| Formula | System | Method | Remark | Thermochemical threshold energy at 0 K [eV] |
|---|---|---|---|---|
| ionizing electron–Ru(C4H6)(CO) collision in the gas phase that yields the Ru(C4H6) cation, a neutral CO fragment and 2 free electrons | ligand: butadiene | ωB97M-V//ωB97X-D3(BJ) | not checked against measurements | 8.38 |